crystal	symmetry	case	functional	remark	result
zinc-blende boron phosphide	F-43m	Si interstitial (Si_i), atoms exchanged with reservoirs of the pure elements	HSE06	a lower state may be missing; not checked against measurements	energy of defect formation with the Fermi level at the gap centre 8.51 eV; favoured charge state with the Fermi energy at the middle of the band gap 0.00 e; energy of formation for net charge +2 with the electron chemical potential at the VBM 6.98 eV; energy of formation for net charge +1 with the electron chemical potential at the VBM 7.74 eV; energy of formation for net charge 0 with the electron chemical potential at the VBM 8.51 eV
hafnon (hafnium silicate)	-	substitutional P on the O site (P_O), atoms exchanged with reservoirs of the pure elements	r2SCAN with HSE06 band edges	not checked against measurements	energy of defect formation with the Fermi level at the gap centre 9.04 eV; favoured charge state with the Fermi energy at the middle of the band gap 0.00 e
ordered In0.75Al0.25As	P-43m	substitutional Zn on the In site (Zn_In), ordered alloy, chemical potentials referenced to the elemental phases	r2SCAN+rVV10 with HSE06 band edges	not checked against measurements	energy of defect formation with the Fermi level at the gap centre 0.54 eV; favoured charge state with the Fermi energy at the middle of the band gap -1 e
YAl3N4	Cm	substitutional Co on the Al site (Co_Al), atomically ordered alloy, substitution at the 2a Wyckoff site, 4 neighbouring N atoms, average site–N distance 1.96 Å, atoms exchanged with the pure elements	HSE06	a hybrid suits this metal reservoir poorly; not checked against measurements	energy of defect formation with the Fermi level at the gap centre 2.83 eV; favoured charge state with the Fermi energy at the middle of the band gap -1 e; energy of formation for net charge +2 with the electron chemical potential at the VBM 2.84 eV; energy of formation for net charge +1 with the electron chemical potential at the VBM 3.09 eV; energy of formation for net charge 0 with the electron chemical potential at the VBM 3.38 eV; energy of formation for net charge -1 with the electron chemical potential at the VBM 4.70 eV
carbon	Fd-3m	substitutional Ti atom (Ti_C), atoms exchanged with reservoirs of the pure elements	r2SCAN with HSE06 band edges	not converged with the cell's size; not checked against measurements	energy of defect formation with the Fermi level at the gap centre 8.91 eV; favoured charge state with the Fermi energy at the middle of the band gap 0.00 e
ordered Hf0.5Zr0.5O2	P-1	substitutional Er on the Zr site (Er_Zr), ordered alloy, chemical potentials referenced to the elemental phases	r2SCAN with HSE06 band edges	the guest's 4f shell is frozen; not checked against measurements	energy of defect formation with the Fermi level at the gap centre 0.88 eV; favoured charge state with the Fermi energy at the middle of the band gap -1 e
4H-silicon carbide	P63mc	Ar interstitial (Ar_i), atoms exchanged with reservoirs of the pure elements	r2SCAN with HSE06 band edges	a lower state may be missing; not checked against measurements	energy of defect formation with the Fermi level at the gap centre 13.59 eV; favoured charge state with the Fermi energy at the middle of the band gap 1 e
α-antimony(III) telluride	-	substitutional Na on the Sb site (Na_Sb), atoms exchanged with reservoirs of the pure elements	r2SCAN+rVV10 with HSE06 band edges	an unsure finite-size correction; not checked against measurements	energy of defect formation with the Fermi level at the gap centre -1.72 eV; favoured charge state with the Fermi energy at the middle of the band gap -2 e